DFT results

Task: estimate the r²SCAN result for an O atom (bonded to 2 Ga and 1 Zn; 2.58 Å from the defect) at an O vacancy (charge +2; the missing O was bonded to 1 Ga and 2 Zn; nearest metals Zn at 1.9 Å, Zn at 2.0 Å, Ga at 2.2 Å, Zn at 3.3 Å and Ga at 3.5 Å) in reduced-density amorphous InGaZnO₄ (ρ = 5.24 g cm⁻³) (remark: such values missed their lab check; a learned potential made the glass).
Answer: ¹⁷O quadrupole coupling constant (C_Q) -5.00 MHz and asymmetry parameter η of the electric field gradient tensor 0.73